DFT results

When a •Si≡C3 center with O added close to the SiO2/4H-SiC{0001} interface of model 3 (0.7 Å from the SiO2/4H-SiC(0001) Si-face interface (interface 1), on the 4H-SiC side) is calculated with HSE06 (remark: one site in one model; shallow levels aren't counted; a lower structure may be missing; the passivant also bonds to other atoms; the defect moves or rebonds away from this site), the stable charge with the Fermi level at the VBM of 4H-SiC is 1 e and the stable charge with the Fermi level at the CBM of 4H-SiC is -1 e.